Relaxed structures from a DFT study of interstitial H near the interface of amorphous Al2O3 on monolayer WSe2

They can include metastable forms and reference structures, such as a clean host or a free molecule. Learned potentials proposed many of the starting structures, and made any amorphous part.

A periodic cell (Al64H9O100Se32W16, charge -1), relaxed in HSE06+D3(BJ):
221
Lattice="13.1978 0 0 0 11.4296 0 0 0 19.3007" pbc="T T T"
Se 2.564 9.681 1.548
Se 5.865 9.682 1.54
Se 0.941 1.094 1.6
Se 4.228 1.122 1.577
Se 7.522 1.114 1.572
Se 10.82 1.101 1.607
Se 2.572 3.946 1.59
Se 5.868 3.946 1.589
Se 9.161 3.966 1.619
Se 12.466 3.974 1.633
Se 0.916 6.811 1.592
Se 4.222 6.791 1.552
Se 7.53 6.794 1.562
Se 10.822 6.821 1.604
Se 9.176 9.673 1.559
Se 12.468 9.683 1.576
W 2.594 0.146 3.223
W 9.158 0.142 3.227
W 12.476 0.145 3.247
W 5.869 0.154 3.217
W 2.584 5.854 3.23
W 5.874 5.861 3.226
W 0.926 8.732 3.224
W 4.219 8.71 3.187
W 7.512 8.713 3.194
W 10.82 8.726 3.235
W 0.933 3.003 3.261
W 4.221 3.006 3.255
W 7.517 3.003 3.252
W 10.811 3.005 3.262
W 9.169 5.87 3.252
W 12.464 5.874 3.264
Se 5.854 9.664 4.835
Se 0.94 1.085 4.888
Se 4.232 1.09 4.894
Se 7.51 1.086 4.889
Se 10.8 1.083 4.892
Se 2.575 3.962 4.912
Se 5.869 3.967 4.9
Se 9.159 3.957 4.91
Se 12.47 3.957 4.915
Se 0.941 6.826 4.87
Se 4.23 6.821 4.864
Se 7.508 6.834 4.879
Se 10.812 6.835 4.909
Se 2.598 9.659 4.857
Se 9.14 9.657 4.851
Se 12.473 9.673 4.887
H 1.379 7.431 7.081
H 1.686 11.059 7.122
H 9.478 6.207 7.469
O 12.297 0.545 7.71
H 7.377 8.45 7.759
O 6.901 9.292 7.807
O 9.665 10.228 7.795
O 1.44 10.485 7.851
O 1.354 2.198 7.958
O 9.394 5.39 7.956
O 1.287 7.552 8.038
Al 10.585 0.353 8.1
O 6.797 6.047 8.136
O 9.054 1.088 8.225
O 4.154 7.452 8.155
O 6.56 0.395 8.325
O 7 3.324 8.33
O 4.223 1.871 8.429
O 11.614 3.2 8.368
O 11.968 5.972 8.355
O 12.088 8.917 8.37
Al 7.977 10.829 8.381
Al 12.923 2.132 8.483
O 4.324 4.668 8.548
Al 5.26 8.875 8.525
O 4.177 10.25 8.637
Al 12.958 10.512 8.607
Al 5.308 3.236 8.725
Al 10.862 4.701 8.844
Al 7.875 4.895 8.823
Al 12.824 7.338 8.758
Al 5.301 6.236 8.898
Al 5.003 0.36 9.017
Al 2.554 1.955 9.121
Al 8.196 2.275 9.112
Al 2.678 7.284 9.114
Al 10.521 9.389 9.08
Al 2.4 10.232 9.401
O 9.244 3.648 9.538
O 11.306 10.972 9.663
O 5.894 7.943 9.832
O 2.267 5.789 9.911
O 9.699 8.148 9.895
O 0.673 10.021 10.043
O 2.648 0.422 10.063
O 8.29 10.411 10.104
O 13.101 1.668 10.244
Al 3.551 4.545 10.228
O 2.85 8.643 10.263
O 2.413 3.127 10.465
O 5.208 3.317 10.54
O 0.084 7.348 10.496
O 7.678 1.662 10.643
O 7.523 4.947 10.666
O 10.568 5.441 10.654
O 4.866 5.854 10.651
O 5.03 0.567 10.76
Al 8.457 8.897 11.135
Al 11.894 0.658 11.162
Al 9.158 4.374 11.245
Al 0.957 5.892 11.163
O 13.187 4.378 11.273
Al 10.612 7.181 11.294
Al 13.127 9.13 11.389
Al 8.508 0.198 11.451
Al 0.839 2.722 11.537
Al 5.678 7.573 11.501
O 10.174 0.88 11.631
Al 6.108 1.723 11.556
Al 5.947 4.669 11.601
Al 3.454 0.548 11.722
O 11.408 8.766 11.702
O 9 7.382 11.981
O 6.822 8.854 12.023
Al 2.956 8.669 12.067
O 10.366 3.411 12.157
Al 11.656 4.644 12.181
O 12.553 10.753 12.242
O 9.04 10.029 12.444
O 7.007 0.356 12.549
O 1.938 6.069 12.539
O 3.546 10.325 12.496
O 1.8 0.91 12.597
O 12.474 1.764 12.638
O 6.53 3.198 12.637
O 6.366 6.279 12.643
O 4.312 7.707 12.624
O 1.25 8.785 12.553
O 11.581 6.389 12.659
O 4.219 1.792 12.858
O 4.462 4.677 12.99
O 1.709 3.353 13.093
O 8.657 5.029 13.115
Al 10.77 9.927 13.053
Al 10.521 1.854 13.207
Al 8.02 6.67 13.159
Al 0.237 0.429 13.486
Al 7.191 9.575 13.627
Al 2.573 4.97 13.747
O 8.666 2.133 13.758
O 12.146 4.204 13.833
Al 4.919 6.382 13.795
Al 5.111 3.125 13.904
Al 7.864 3.687 13.877
O 10.717 0.014 14.015
Al 2.658 1.834 14
Al 7.456 0.927 14.134
Al 11.726 6.993 14.285
O 7.795 7.961 14.338
Al 1.094 8.89 14.292
Al 3.83 10.386 14.262
Al 0.409 3.478 14.39
O 10.898 8.614 14.358
O 5.509 9.906 14.577
O 0.381 10.455 14.682
O 0.807 1.779 14.847
O 6.481 4.254 14.837
O 3.514 6.078 14.823
O 2.794 9.001 14.809
O 7.856 10.786 14.761
O 6.097 1.754 14.9
O 3.575 3.188 14.938
O 0.124 7.56 14.93
O 3.231 0.422 15.049
O 10.907 2.246 14.971
O 1.328 4.828 15.056
Al 11.143 3.986 15.319
O 11.022 5.87 15.466
O 5.756 6.914 15.452
Al 10.529 0.563 15.693
O 9.346 4.107 15.904
Al 7.486 7.564 16.073
Al 10.485 8.87 16.098
O 12.734 3.53 16.258
Al 4.326 6.343 16.338
O 8.874 1.125 16.368
Al 5.707 10.072 16.36
O 12.09 0.408 16.514
Al 6.565 4.622 16.542
O 9.334 7.627 16.497
O 9.831 10.392 16.511
Al 0.106 10.501 16.512
Al 8.151 10.829 16.515
Al 0.11 1.726 16.616
Al 2.945 8.837 16.626
Al 6.012 1.701 16.671
Al 3.581 3.433 16.716
Al 0.831 4.747 16.732
Al 9.581 5.86 16.656
Al 0.098 7.727 16.753
O 7.121 9.15 16.798
O 7.699 5.909 16.857
O 12.063 8.984 16.877
O 4.038 10.192 16.86
O 6.525 0.081 17.046
O 1.298 0.408 17.014
Al 8.894 2.745 16.977
O 4.819 4.741 16.99
O 1.258 9.081 16.956
Al 3.114 0.405 17.07
O 4.327 1.885 17.147
O 7.105 3.034 17.226
O 3.562 7.444 17.347
O 2.029 3.672 17.404
O 0.248 6.192 17.463
O 10.404 5.423 18.15
O 10.126 2.803 18.209
H 11.32 5.716 18.175
H 11.663 2.289 18.336
O 12.65 2.072 18.383
H 10.309 3.761 18.369
H 3.138 0.233 18.683
H 13.064 2.784 18.883

A periodic cell (Al64H9O100Se32W16, charge -1), relaxed in HSE06+D3(BJ):
221
Lattice="13.1978 0 0 0 11.4296 0 0 0 19.3007" pbc="T T T"
Se 4.061 0.829 1.637
Se 2.412 3.678 1.645
Se 4.075 6.518 1.621
Se 7.378 6.526 1.644
Se 2.408 9.404 1.624
Se 5.72 9.403 1.614
Se 0.771 0.824 1.675
Se 7.4 0.825 1.662
Se 10.662 0.839 1.687
Se 5.724 3.694 1.661
Se 9.011 3.695 1.69
Se 12.298 3.717 1.719
Se 0.753 6.538 1.664
Se 10.665 6.558 1.695
Se 9.027 9.407 1.65
Se 12.306 9.414 1.66
W 0.777 2.74 3.326
W 4.066 2.732 3.298
W 7.363 2.729 3.32
W 10.655 2.741 3.346
W 2.43 5.582 3.292
W 5.719 5.594 3.308
W 9.013 5.598 3.334
W 12.309 5.608 3.349
W 4.065 8.434 3.257
W 7.361 8.441 3.278
W 0.77 8.457 3.296
W 10.666 8.459 3.325
W 2.43 11.299 3.3
W 5.719 11.309 3.28
W 9.014 11.296 3.331
W 12.32 11.308 3.327
Se 4.079 0.824 4.949
Se 4.068 6.548 4.937
Se 0.795 6.55 4.945
Se 2.445 9.382 4.928
Se 5.694 9.393 4.909
Se 0.788 0.828 4.954
Se 7.35 0.817 4.966
Se 10.654 0.823 4.979
Se 2.432 3.691 4.968
Se 5.706 3.686 4.964
Se 8.996 3.688 4.992
Se 12.323 3.69 4.992
Se 7.354 6.561 4.96
Se 10.657 6.565 4.99
Se 8.986 9.377 4.95
Se 12.328 9.403 4.968
H 1.354 7.437 7.047
H 1.663 11.149 7.112
H 9.502 6.26 7.467
O 12.314 0.613 7.697
H 7.42 8.509 7.803
O 6.943 9.351 7.829
O 9.682 10.297 7.789
O 1.44 10.541 7.822
O 1.363 2.257 7.91
O 9.413 5.444 7.956
O 1.288 7.608 7.998
Al 10.599 0.424 8.069
O 6.827 6.126 8.149
O 4.185 7.506 8.112
O 9.073 1.159 8.242
O 6.584 0.449 8.304
O 7.035 3.393 8.331
O 4.253 1.941 8.382
O 11.63 3.27 8.357
O 11.98 6.04 8.351
O 12.101 8.992 8.379
Al 8.005 10.899 8.394
Al 12.937 2.199 8.46
O 4.355 4.736 8.514
Al 5.281 8.934 8.496
O 4.193 10.306 8.594
Al 12.97 10.586 8.608
Al 5.338 3.303 8.702
Al 12.833 7.409 8.749
Al 10.88 4.765 8.849
Al 7.898 4.965 8.832
Al 5.324 6.306 8.9
Al 5.02 0.42 8.972
Al 2.697 7.323 9.045
Al 2.577 2.025 9.06
Al 8.222 2.348 9.133
Al 10.536 9.473 9.087
Al 2.419 10.284 9.356
O 9.274 3.716 9.556
O 11.326 11.054 9.656
O 5.88 8.014 9.829
O 2.278 5.84 9.86
O 9.724 8.218 9.893
O 2.674 0.487 9.987
O 0.7 10.095 10.033
O 8.348 10.491 10.121
O 13.115 1.737 10.217
Al 3.575 4.602 10.188
O 2.849 8.675 10.197
O 2.429 3.187 10.411
O 5.216 3.388 10.515
O 0.099 7.421 10.484
O 4.868 5.91 10.639
O 5.062 0.615 10.71
O 7.679 1.728 10.652
O 7.545 5.023 10.66
O 10.598 5.513 10.659
Al 0.986 5.963 11.129
Al 8.504 8.969 11.139
Al 11.913 0.737 11.154
O 0.021 4.451 11.254
Al 9.181 4.453 11.259
Al 10.652 7.256 11.292
Al 13.15 9.209 11.377
Al 8.513 0.29 11.471
Al 0.866 2.78 11.494
Al 5.723 7.674 11.507
Al 3.476 0.606 11.633
Al 6.085 1.788 11.567
Al 5.959 4.74 11.588
O 10.197 0.935 11.655
O 11.426 8.859 11.691
O 9.044 7.454 11.987
Al 2.96 8.665 11.99
O 6.872 8.943 12.008
O 10.4 3.478 12.156
Al 11.688 4.718 12.168
O 12.592 10.833 12.235
O 3.559 10.357 12.366
O 1.82 1.015 12.502
O 2.003 6.184 12.484
O 1.28 8.858 12.535
O 9.052 10.096 12.492
O 7.02 0.416 12.567
O 12.521 1.85 12.62
O 6.561 3.285 12.604
O 6.404 6.367 12.62
O 11.638 6.473 12.648
O 4.347 7.793 12.62
O 4.265 1.874 12.747
O 1.756 3.451 13.036
O 4.497 4.757 13.003
O 8.692 5.091 13.098
Al 10.813 10.015 13.062
Al 10.534 1.928 13.222
Al 8.057 6.739 13.161
Al 0.28 0.518 13.459
Al 7.333 9.698 13.59
Al 2.635 5.08 13.704
Al 2.713 1.97 13.84
O 8.691 2.189 13.774
Al 7.878 3.74 13.844
O 12.192 4.291 13.817
Al 4.979 6.453 13.794
Al 5.196 3.175 13.947
O 10.801 0.092 14.036
Al 3.926 10.401 14.09
Al 7.397 1.041 14.177
Al 11.797 7.079 14.273
O 7.862 8.054 14.322
Al 1.169 8.985 14.271
Al 0.46 3.56 14.351
O 10.973 8.7 14.352
O 5.564 10.003 14.552
O 0.477 10.558 14.674
O 3.277 0.468 14.802
O 0.898 1.867 14.821
O 6.542 4.394 14.8
O 3.555 6.173 14.823
O 2.873 9.112 14.797
O 7.9 10.911 14.786
O 6.087 1.894 14.888
O 3.598 3.231 14.896
O 0.203 7.659 14.915
O 10.971 2.332 14.964
O 1.377 4.921 15.001
Al 11.202 4.076 15.314
O 5.809 7.002 15.418
O 11.103 5.97 15.467
Al 10.628 0.659 15.719
O 9.445 4.206 15.935
Al 7.534 7.668 16.056
Al 10.557 8.954 16.092
O 12.802 3.619 16.231
Al 4.399 6.435 16.326
Al 5.782 10.234 16.32
O 12.232 0.52 16.517
O 9.017 1.216 16.456
Al 6.641 4.685 16.511
O 9.395 7.726 16.491
O 9.917 10.478 16.504
Al 0.195 10.588 16.497
Al 8.239 10.962 16.525
Al 3.196 0.547 16.57
Al 0.248 1.853 16.616
Al 3.042 8.976 16.611
Al 3.617 3.498 16.659
Al 0.887 4.845 16.681
Al 9.639 5.958 16.651
Al 0.185 7.826 16.733
O 7.75 6.007 16.824
O 7.151 9.247 16.777
O 12.153 9.086 16.857
O 1.349 9.186 16.949
O 4.07 10.415 16.885
O 1.491 0.512 17.026
Al 8.995 2.849 17.011
O 4.865 4.795 16.952
O 6.614 0.187 17.055
O 4.232 1.888 17.14
O 7.223 3.17 17.26
O 2.054 3.725 17.341
O 3.713 7.606 17.325
O 0.361 6.294 17.439
Al 6.036 1.788 17.48
O 10.267 2.91 18.225
O 10.456 5.548 18.157
H 11.366 5.855 18.194
H 11.806 2.396 18.347
O 12.796 2.167 18.381
H 10.427 3.868 18.391
H 0.029 2.855 18.898
H 5.938 1.809 19.069

A periodic cell (Al64H8O100Se32W16), relaxed in r2SCAN+rVV10:
220
Lattice="13.1978 0 0 0 11.4296 0 0 0 19.3007" pbc="T T T"
Se 4.076 0.995 1.535
Se 7.393 1.003 1.533
Se 5.735 3.838 1.546
Se 4.083 6.682 1.515
Se 7.399 6.689 1.529
Se 2.422 9.564 1.526
Se 5.734 9.565 1.504
Se 9.046 9.566 1.533
Se 0.796 0.983 1.589
Se 10.689 0.999 1.58
Se 2.423 3.841 1.555
Se 9.031 3.859 1.585
Se 12.32 3.884 1.625
Se 0.773 6.704 1.569
Se 10.688 6.722 1.585
Se 12.329 9.575 1.557
W 2.45 0.029 3.217
W 5.735 0.041 3.187
W 9.023 0.036 3.212
W 12.338 0.036 3.241
W 4.079 2.894 3.217
W 7.381 2.894 3.226
W 2.447 5.745 3.211
W 5.737 5.752 3.2
W 9.032 5.762 3.238
W 0.787 8.62 3.215
W 4.086 8.597 3.167
W 7.378 8.605 3.177
W 10.682 8.623 3.231
W 0.794 2.9 3.251
W 10.671 2.9 3.255
W 12.326 5.774 3.264
Se 5.719 9.556 4.831
Se 0.803 0.983 4.892
Se 4.1 0.984 4.878
Se 7.369 0.981 4.879
Se 10.665 0.977 4.898
Se 2.448 3.852 4.905
Se 5.727 3.853 4.883
Se 9.014 3.851 4.912
Se 12.332 3.852 4.926
Se 0.809 6.714 4.879
Se 4.096 6.708 4.858
Se 7.368 6.723 4.874
Se 10.67 6.73 4.916
Se 2.467 9.54 4.858
Se 8.998 9.554 4.858
Se 12.338 9.564 4.901
H 1.36 7.419 7.051
H 1.609 11.174 7.093
H 9.582 6.264 7.437
O 12.334 0.551 7.703
H 7.434 8.433 7.779
O 6.96 9.284 7.788
O 9.705 10.2 7.815
O 1.431 10.523 7.785
O 1.395 2.208 7.917
O 9.473 5.457 7.946
O 1.319 7.58 8.01
Al 10.621 0.334 8.068
O 9.109 1.107 8.147
O 6.847 6.137 8.177
O 4.222 7.462 8.158
O 6.599 0.402 8.263
O 7.128 3.392 8.26
O 4.283 1.909 8.369
O 11.662 3.225 8.352
O 12.057 5.97 8.413
Al 8.01 10.83 8.371
Al 12.964 2.148 8.467
O 4.413 4.672 8.531
Al 5.314 8.902 8.493
O 12.121 8.899 8.46
Al 5.425 3.244 8.642
O 4.221 10.285 8.561
Al 12.973 10.517 8.615
Al 7.954 4.977 8.806
Al 12.903 7.334 8.831
Al 10.917 4.724 8.862
Al 5.337 6.255 8.939
Al 5.051 0.391 8.967
Al 8.342 2.35 9.04
Al 2.613 1.988 9.068
Al 2.715 7.302 9.064
Al 10.539 9.386 9.141
Al 2.436 10.296 9.285
O 9.356 3.717 9.543
O 11.333 10.992 9.675
O 2.349 5.794 9.882
O 5.931 8.023 9.87
O 2.709 0.454 10.009
O 9.709 8.171 10.01
O 0.727 10.079 10.041
O 2.86 8.726 10.139
O 8.307 10.444 10.106
O 13.153 1.71 10.239
Al 3.616 4.504 10.198
O 2.49 3.106 10.472
O 5.387 3.282 10.459
O 7.817 1.71 10.55
O 7.606 5.006 10.643
O 0.284 7.363 10.55
O 5.098 0.626 10.717
O 10.623 5.508 10.709
O 4.833 5.809 10.685
Al 11.944 0.701 11.144
Al 1.166 5.905 11.229
Al 8.556 9.005 11.245
Al 9.225 4.423 11.278
Al 8.626 0.263 11.425
Al 6.267 1.768 11.446
O 0.13 4.447 11.371
Al 10.596 7.212 11.408
Al 13.195 9.141 11.373
Al 6.062 4.646 11.546
O 10.261 1.022 11.615
Al 0.888 2.698 11.59
Al 5.835 7.838 11.551
Al 3.521 0.657 11.664
O 11.513 8.745 11.733
Al 2.957 8.923 11.888
O 10.44 3.504 12.235
Al 11.754 4.71 12.227
O 8.996 7.474 12.173
O 6.929 9.026 12.192
O 12.602 10.782 12.243
O 4.289 7.945 12.376
O 9.296 10.175 12.352
O 7.099 0.461 12.477
O 2.39 5.969 12.537
O 3.606 10.454 12.474
O 1.797 0.97 12.555
O 6.638 3.207 12.618
O 6.26 6.363 12.559
O 1.328 8.813 12.555
O 12.546 1.83 12.652
O 11.634 6.433 12.729
O 4.453 4.454 12.782
O 4.22 1.806 12.885
Al 4.289 6.254 12.873
O 8.628 5.067 13.111
Al 10.911 9.978 13.074
Al 10.595 1.915 13.226
O 1.757 3.372 13.166
Al 7.903 6.663 13.237
Al 0.228 0.465 13.518
O 8.748 2.137 13.779
Al 5.214 3.102 13.86
O 12.251 4.268 13.886
Al 2.763 4.765 13.929
Al 7.056 9.451 13.914
O 10.905 0.081 14.046
Al 2.682 1.855 13.953
Al 7.964 3.704 13.957
Al 7.521 0.913 14.095
Al 3.905 10.362 14.227
Al 11.757 7.043 14.348
Al 1.147 8.926 14.303
O 10.93 8.66 14.404
Al 0.481 3.533 14.494
O 3.945 6.093 14.608
O 7.56 7.818 14.552
O 5.498 9.857 14.745
O 0.446 10.499 14.724
O 7.91 10.755 14.727
O 6.51 4.26 14.845
O 6.135 1.735 14.879
O 0.912 1.81 14.916
O 3.626 3.256 14.94
O 2.831 9.062 14.858
O 3.292 0.412 14.977
O 10.976 2.3 15.013
O 0.184 7.599 14.973
O 1.474 4.904 15.141
Al 11.199 4.03 15.346
O 11.023 5.886 15.483
Al 10.622 0.613 15.731
O 9.297 4.114 15.845
Al 10.507 8.917 16.153
O 8.866 1.155 16.327
O 12.824 3.595 16.28
Al 4.367 6.501 16.266
Al 7.509 7.65 16.387
O 5.601 7.767 16.519
O 9.909 10.482 16.498
Al 8.176 10.88 16.522
O 12.213 0.494 16.576
Al 6.568 4.578 16.565
Al 9.572 5.864 16.637
O 9.38 7.642 16.577
Al 5.714 9.726 16.615
Al 0.135 10.533 16.568
Al 6.02 1.627 16.65
Al 0.263 1.807 16.711
Al 2.903 8.812 16.675
Al 3.195 0.401 16.758
Al 3.615 3.48 16.75
Al 0.9 4.831 16.814
Al 0.155 7.766 16.823
O 4.828 4.83 16.942
O 7.669 5.906 16.859
O 12.093 9.019 16.908
O 6.453 0.009 17.027
Al 8.89 2.754 16.966
O 7.422 9.306 16.989
O 1.477 0.464 17.147
O 4.287 1.836 17.145
O 3.003 7.162 17.066
O 1.256 9.179 17.057
O 3.98 10.193 17.079
O 7.081 2.994 17.244
O 2.037 3.63 17.43
O 0.154 6.209 17.522
O 10.394 5.368 18.117
O 10.172 2.787 18.151
H 11.302 5.706 18.16
H 11.717 2.303 18.332
H 10.35 3.752 18.334
O 12.72 2.142 18.423
H 13.064 2.89 18.932
